First-principles data

Formula	Space group	Case	Functional	Remark	Result
aqueous oxidation of the Si-H bond of Si(OSiH3)3-H (a cluster model of silicon's native oxide) by H2O2 with HF	-	3 more explicit waters, c(etchant) = 1 mol/L, etchant preassembled, oxidation in multiple steps	B3LYP-D4/C-PCM	this method missed its lab check	Gibbs energy rise at 25 °C (between the two points that set ωB97M-V's barrier) 105.6 kJ/mol
loss of F⁻ from FeF(CO)3 on gas-phase electron attachment to leave neutral Fe(CO)3	-	-	PBE0-D3(BJ)//ωB97X-D3(BJ)	not checked against measurements; a ground state's spin is unsure	thermochemical threshold energy at 0 K 1.12 eV
outward S diffusion at RuAl(100) (Al-terminated)	-	1.4 × 10¹⁴ S atoms/cm², migration from the most favorable site 2.15–4.3 Å deep to the most favorable one no deeper than 2.15 Å	rev-vdW-DF2	not checked against measurements; the saddle leads to a state with a displaced host atom	overall barrier (without zero-point energy) 0.68 eV; zero-point correction to the barrier -0.03 eV; rate prefactor (300 °C) 8.8e+12 s⁻¹
OH-terminated amorphous SiO2 (4.1 OH nm⁻²)	-	reaction [C2H3O2]* + MoF6 → F* + [C2H3O2]MoF5 at a full inhibitor layer of acetic acid (bound by AcOH + OH* → C2H3O2* + H2O; 3.4 per nm²), simulation cell cross-section 1.45 nm²	optB88-vdW//r2SCAN+rVV10	not checked against measurements; one patch of a glass that a learned potential made; the separated products may be too high; the slab has a lower form	reaction energy (from the separated reactants to the separated products) -0.01 eV
GaAs	F-43m	in biaxial tension in (111), equal strains in the plane, free along its normal	RPBE	-	mean in-plane true stress (at 0.8% biaxial strain) 1.03 GPa; mean in-plane true stress (at 2% biaxial strain) 2.43 GPa; mean in-plane true stress (at 4% biaxial strain) 4.43 GPa; mean in-plane true stress (at 6% biaxial strain) 6.03 GPa; mean in-plane true stress (at 8% biaxial strain) 7.25 GPa; mean in-plane true stress (at 10% biaxial strain) 8.16 GPa
gaseous IrCp(NH3)	-	name: ammine(cyclopentadienyl)iridium	r2SCAN-D4//ωB97X-D3(BJ)	not checked against measurements	vertical ionization energy 5.75 eV; adiabatic ionization energy 5.73 eV; adiabatic electron affinity (the anion is rearranged) 0.32 eV; anion vertical detachment energy (the anion is rearranged) 0.76 eV
a free-standing (-101) film of 8 cation layers cut from monoclinic (P21/c) HfO2	-	with 1 × (O replaced by NH) on each face per 35 Å² cell	r2SCAN+rVV10	not checked against measurements	mean bond length in cation layer 1 (counted from the surface, mean of both faces) 2.089 Å; mean bond length in cation layer 2 (counted from the surface, mean of both faces) 2.123 Å; mean bond length in cation layer 3 (counted from the surface, mean of both faces) 2.129 Å; mean bond length in cation layer 4 (counted from the surface, mean of both faces) 2.126 Å
gaseous AlF2I	-	name: difluoroiodoaluminium	r2SCAN-D4//ωB97X-D3(BJ)	this method's mean absolute error is over its lab check's limit	vertical ionization energy 10.54 eV
V_O defect in amorphous In-Ga-Zn oxide, In/Ga/Zn = 5/1/3	-	sample mean, E_F at the conduction-band edge, referenced to ½O2	HSE06 (relaxed in HSE06)	a learned potential made the glass; not checked against measurements	lowest formation energy plus long-range migration barrier (charge +2) 2.91 eV
amorphous Al2O3 with 7.2 OH per nm²	-	C atom (bonded to 3 H and Si; C-Si 1.88 Å) of intact adsorbed SiMe2(NMe2)2, coverage 0.90 per nm²	HSE06 ΔSCF on r2SCAN+rVV10 geometries	not checked against measurements; one small patch, and a learned potential made the glass; the surface is metastable, as it has a lower form	core-level C 1s binding-energy shift (relative to C bonded to 3 H and Si in gaseous SiMe2(NMe2)2) 0.68 eV
uncovered (111) face of aluminum	-	surface Al atom (bonded to 6 Al, and to 2 O of the adsorbate; 0.2 Å above the adsorbate-free surface's top heavy atom) beside reacted O3 (split into 3 × O (on Al)), 0.91 nm⁻² coverage	r2SCAN on r2SCAN+rVV10 geometries	other products may be lower	Bader charge of Al (ground state) 1.35 e; Bader charge of Al (with the core hole, counting its charge) 0.47 e
aqueous cleavage of the Si-Si bond of Si(OH)-Si at a corner of a ten-atom cage cut from silicon and capped with H, as on a (111) face (a cluster model of silicon) by water	-	3 additional explicit water molecules, pure water, associative mechanism	PBE0-D3(BJ)/SMD//B3LYP-D4	this method missed its lab check; in ωB97M-V/SMD it lies below a neighboring minimum, so is no barrier from that side; the vibrations don't confirm a saddle	Gibbs energy of the second transition state relative to the separated reactants (Si-Si breaks, 25 °C) 102.5 kJ/mol
polar Pca2₁ phase of ZrO2 with 6.25 cat.% Y and 6.25 cat.% Nb	-	fully relaxed, one Zr28Y2Nb2O64 SQS, uniform shift-across (SA) switching path through Pbcm, O passing through the cation planes	r2SCAN+rVV10	-	mean travel of the anions relative to the cations 0.703 Å; effective charge of an anion over its travel -2.02 e
Al-substituted m-phase ZrO2 (P21/c) with an Al cation fraction of 6.25% and a compensating O-vacancy fraction of 1.56%	-	fully relaxed, single Zr30Al2O63 SQS	DFT-r2SCAN	-	mean static permittivity (at fixed strain) 19.3; lowest principal static permittivity (at fixed strain) 16.3; middle principal static permittivity (at fixed strain) 19.8; highest principal static permittivity (at fixed strain) 21.8
amorphous InGaZnO4 of low density (5.53 g/cm³)	-	Zn atom (bonded to 4 O at 1.96 to 2.04 Å), defect-free, quenched sample 4	LAK on r2SCAN geometries	such values missed their lab check; a learned potential made the glass	quadrupole coupling C_Q of ⁶⁷Zn -11.1 MHz
Ta2AlC	P63/mmc, No. 194	vacancy-assisted Ru migration, substituting for Al, as a complex with a vacant Al site	RPBE on r2SCAN geometries	not checked against measurements; activation energies built on it missed their lab check	migration barrier (within the (001) plane) 0.90 eV; top of the highest hop in which the guest moves (above the lowest guest-vacancy pair) 0.90 eV
loss of O⁻ from ReOBr on gas-phase electron attachment to leave neutral ReBr	-	-	r2SCAN-D4//ωB97X-D3(BJ)	not checked against measurements; includes a large, rough spin-orbit shift; a ground state's spin is unsure	thermochemical threshold energy at 0 K 5.50 eV
a-InGaZnO (In:Ga:Zn = 4:1:1)	-	O atom (bonded to 2 In and 1 Ga; to 2 In, 1 Ga and 1 Zn without the defect; 2.84 Å from the defect) at an O vacancy holding one H (charge +1; as H on metal; the missing O was bonded to 1 In and 2 Ga; nearest metals Ga at 1.8 Å, In at 2.3 Å, Ga at 2.7 Å, In at 3.6 Å and In at 3.6 Å)	LAK on r2SCAN geometries	such values missed their lab check; a learned potential made the glass	quadrupole coupling C_Q of ¹⁷O 4.00 MHz
H-covered Ge(001)-2×1, with its top layer of Si	-	reaction H* + H* → H2(g) (recombinative desorption) with one atom from each of two neighbouring top atoms that aren't dimerised (SiH-H and SiH-H), periodic surface cell, 2.56 nm²	ωB97M-V//r2SCAN+rVV10	not checked against measurements	reaction energy (to the separated products) 0.41 eV; reaction energy (to the adsorbed products, before desorption) 0.39 eV; desorption energy of the gaseous product 0.02 eV
clean rutile TiO2(110) surface	-	Hf atom (in C6H18HfN3; bonded to 3 N, and to 3 O of the surface) of the adsorbed product of the step Hf(NMe2)4 → Hf(NMe2)3* + NMe2*, 0.87 nm⁻² coverage	r2SCAN+rVV10	the product may have lower forms	shortest bond length Hf-N 2.04 Å; longest bond length Hf-N 2.29 Å; shortest bond length Hf-O (to the surface) 2.12 Å; longest bond length Hf-O (to the surface) 2.29 Å; height above the adsorbate-free surface's top heavy atom 1.1 Å
CuInP2S6-type monolayer of CuInP2S6 in its polar form	-	the polar form is taken with its dipole pointing up, doped by two symmetric gates, carriers at 300 K, atoms held fixed	PBEsol with spin-orbit coupling	not checked against measurements; rough if the carriers fill a light pocket	Fermi level minus the valence band maximum with 10×10¹³ holes per cm² -88 meV; Fermi level minus the valence band maximum with 3×10¹³ holes per cm² -39 meV; Fermi level minus the valence band maximum with 1×10¹³ holes per cm² -7 meV; Fermi level minus the conduction band minimum with 1×10¹³ electrons per cm² 83 meV; Fermi level minus the conduction band minimum with 3×10¹³ electrons per cm² 228 meV
the Σ37 (610)[001] symmetric tilt grain boundary in fcc Rh	-	-	RPBE	the same calculation in r2SCAN missed its lab check	grain boundary energy 1.397 J/m²
the reaction CH3C(CH)C(CH2)(CH3)O* + O* → CH3C(C)C(CH2)(CH3)O* + OH* on Ru(0001)	-	-	r2SCAN+rVV10//rev-vdW-DF2	the same calculation in rev-vdW-DF2 missed its lab check	activation barrier from the separately adsorbed reactants 1.49 eV
β-Si3N4	P63/m	Mn on Si's site, charge +1, spin 1, about Cs symmetry, nucleus: Mn with 4 N at 1.74 to 1.78 Å, part of the defect and with the most spin	PBEsol on HSE06 geometries	transition-metal guests' couplings missed their lab check; the orbital term is left out, and may be large	isotropic ⁵⁵Mn hyperfine coupling a -84.4 MHz; axial ⁵⁵Mn hyperfine coupling b (A∥ = a + 2b) -31.4 MHz